With Boltzmann equation in r2SCAN, we obtain for Al2SeO6 [#136] (temperature: 300, grain: 20) an orientation-averaged phonon thermal conductivity at 300 K from r²SCAN Boltzmann transport calculations of 37.83 W m⁻¹ K⁻¹, a lattice thermal conductivity along the least conductive direction at 300 K (BTE, r2SCAN) of 35.69 W m⁻¹ K⁻¹, a ratio of κL in the most conductive direction to that in the least conductive at 300 K (Boltzmann transport, r²SCAN) of 1.18, a mean phonon Γ/ω at 300 K (r2SCAN BTE) of 0.62 %, a relative coherence contribution to the lattice thermal conductivity at 300 K (BTE, r2SCAN) of 1.45 % and a mean phonon thermal conductivity κph at 300 K and 20 nm grain size calculated with the r2SCAN functional of 11.3 W m⁻¹ K⁻¹.
Calculations on InSbTe [#62] (temperature: 300) with Boltzmann equation in r2SCAN+rVV10 yield an orientation-averaged phonon thermal conductivity at 300 K from r²SCAN Boltzmann transport calculations of 3.09 W m⁻¹ K⁻¹, a lattice thermal conductivity along the least conductive direction at 300 K (BTE, r2SCAN) of 0.74 W m⁻¹ K⁻¹, a ratio of κL in the most conductive direction to that in the least conductive at 300 K (Boltzmann transport, r²SCAN) of 8.17, a mean phonon Γ/ω at 300 K (r2SCAN BTE) of 1.30 % and a relative coherence contribution to the lattice thermal conductivity at 300 K (BTE, r2SCAN) of 1.00 %.
Calculations on ZnSb2 [#92] (temperature: 300) with Boltzmann equation in r2SCAN yield an orientation-averaged phonon thermal conductivity at 300 K from r²SCAN Boltzmann transport calculations of 6.43 W m⁻¹ K⁻¹, a lattice thermal conductivity along the least conductive direction at 300 K (BTE, r2SCAN) of 5.14 W m⁻¹ K⁻¹, a ratio of κL in the most conductive direction to that in the least conductive at 300 K (Boltzmann transport, r²SCAN) of 1.38, a mean phonon Γ/ω at 300 K (r2SCAN BTE) of 0.77 % and a relative coherence contribution to the lattice thermal conductivity at 300 K (BTE, r2SCAN) of 1.50 %.
Calculations on NaAlSbAs3 [Pnma] (temperature: 300) with Boltzmann equation in r2SCAN+rVV10 yield an orientation-averaged phonon thermal conductivity at 300 K from r²SCAN Boltzmann transport calculations of 1.15 W m⁻¹ K⁻¹, a lattice thermal conductivity along the least conductive direction at 300 K (BTE, r2SCAN) of 0.54 W m⁻¹ K⁻¹, a ratio of κL in the most conductive direction to that in the least conductive at 300 K (Boltzmann transport, r²SCAN) of 4.04, a mean phonon Γ/ω at 300 K (r2SCAN BTE) of 4.55 % and a relative coherence contribution to the lattice thermal conductivity at 300 K (BTE, r2SCAN) of 13.54 %.
Calculations on lithium vanadium disulfide (LiVS2) [#160] (temperature: 300) with Boltzmann equation in r2SCAN (remark: without scattering by spins) yield an orientation-averaged phonon thermal conductivity at 300 K from r²SCAN Boltzmann transport calculations of 10.43 W m⁻¹ K⁻¹, a lowest directional κL at 300 K (r2SCAN) of 2.58 W m⁻¹ K⁻¹ and a κph anisotropy (most conductive over least conductive direction) at T = 300 K in r2SCAN of 5.6.
Calculations on CuAsTe [C2/c] (temperature: 300) with Boltzmann equation in r2SCAN+rVV10 yield an orientation-averaged phonon thermal conductivity at 300 K from r²SCAN Boltzmann transport calculations of 0.93 W m⁻¹ K⁻¹, a lattice thermal conductivity along the least conductive direction at 300 K (BTE, r2SCAN) of 0.49 W m⁻¹ K⁻¹, a ratio of κL in the most conductive direction to that in the least conductive at 300 K (Boltzmann transport, r²SCAN) of 2.65, a mean phonon Γ/ω at 300 K (r2SCAN BTE) of 3.88 % and a relative coherence contribution to the lattice thermal conductivity at 300 K (BTE, r2SCAN) of 15.37 %.
With Boltzmann equation in r2SCAN, we obtain for TcAlSi [#129] (temperature: 300, grain: 20) an orientation-averaged phonon thermal conductivity at 300 K from r²SCAN Boltzmann transport calculations of 27.43 W m⁻¹ K⁻¹, a lattice thermal conductivity along the least conductive direction at 300 K (BTE, r2SCAN) of 20.84 W m⁻¹ K⁻¹, a ratio of κL in the most conductive direction to that in the least conductive at 300 K (Boltzmann transport, r²SCAN) of 1.47, a mean phonon Γ/ω at 300 K (r2SCAN BTE) of 0.50 %, a relative coherence contribution to the lattice thermal conductivity at 300 K (BTE, r2SCAN) of 1.00 % and a mean phonon thermal conductivity κph at 300 K and 20 nm grain size calculated with the r2SCAN functional of 10.0 W m⁻¹ K⁻¹.
With Boltzmann equation in r2SCAN, we obtain for beta-Zn3(PO4)2 [P21/c] (temperature: 300) an orientation-averaged phonon thermal conductivity at 300 K from r²SCAN Boltzmann transport calculations of 1.40 W m⁻¹ K⁻¹, a lattice thermal conductivity along the least conductive direction at 300 K (BTE, r2SCAN) of 1.30 W m⁻¹ K⁻¹, a ratio of κL in the most conductive direction to that in the least conductive at 300 K (Boltzmann transport, r²SCAN) of 1.23, a mean phonon Γ/ω at 300 K (r2SCAN BTE) of 4.86 % and a relative coherence contribution to the lattice thermal conductivity at 300 K (BTE, r2SCAN) of 43.04 %.
With Boltzmann equation in r2SCAN, we obtain for ZnBe2Se3 [#44] (temperature: 300) an orientation-averaged phonon thermal conductivity at 300 K from r²SCAN Boltzmann transport calculations of 23.89 W m⁻¹ K⁻¹, a lowest directional κL at 300 K (r2SCAN) of 20.9 W m⁻¹ K⁻¹, a ratio of κL in the most conductive direction to that in the least conductive at 300 K (Boltzmann transport, r²SCAN) of 1.37, a mean phonon Γ/ω at 300 K (r2SCAN BTE) of 0.54 % and a relative coherence contribution to the lattice thermal conductivity at 300 K (BTE, r2SCAN) of 0.52 %.
Calculations on chalcopyrite silver indium sulfide [#122] (temperature: 300) with Boltzmann equation in r2SCAN+rVV10 yield an orientation-averaged phonon thermal conductivity at 300 K from r²SCAN Boltzmann transport calculations of 0.70 W m⁻¹ K⁻¹, a lattice thermal conductivity along the least conductive direction at 300 K (BTE, r2SCAN) of 0.70 W m⁻¹ K⁻¹, a ratio of κL in the most conductive direction to that in the least conductive at 300 K (Boltzmann transport, r²SCAN) of 1.01, a mean phonon Γ/ω at 300 K (r2SCAN BTE) of 3.58 % and a relative coherence contribution to the lattice thermal conductivity at 300 K (BTE, r2SCAN) of 16.87 %.
Calculations on ZnBeSe2 [P-4m2] (temperature: 300, grain: 20) with Boltzmann equation in r2SCAN+rVV10 yield an orientation-averaged phonon thermal conductivity at 300 K from r²SCAN Boltzmann transport calculations of 23.41 W m⁻¹ K⁻¹, a lattice thermal conductivity along the least conductive direction at 300 K (BTE, r2SCAN) of 19.05 W m⁻¹ K⁻¹, a ratio of κL in the most conductive direction to that in the least conductive at 300 K (Boltzmann transport, r²SCAN) of 1.34, a mean phonon Γ/ω at 300 K (r2SCAN BTE) of 0.50 %, a relative coherence contribution to the lattice thermal conductivity at 300 K (BTE, r2SCAN) of 0.00 % and an average lattice thermal conductivity at 300 K for a grain size of 20 nm (r2SCAN+rVV10) of 5.2 W m⁻¹ K⁻¹.
Calculations on Tl2CdSiTe4 [#121] (temperature: 300) with Boltzmann equation in r2SCAN+rVV10 yield an orientation-averaged phonon thermal conductivity at 300 K from r²SCAN Boltzmann transport calculations of 0.39 W m⁻¹ K⁻¹, a lattice thermal conductivity along the least conductive direction at 300 K (BTE, r2SCAN) of 0.25 W m⁻¹ K⁻¹, a ratio of κL in the most conductive direction to that in the least conductive at 300 K (Boltzmann transport, r²SCAN) of 2.63, a mean relative phonon linewidth at 300 K (dispersion-corrected r2SCAN) of 6.6 % and a wave-like tunneling fraction of the lattice thermal conductivity at 300 K from r2SCAN with van der Waals corrections of 20 %.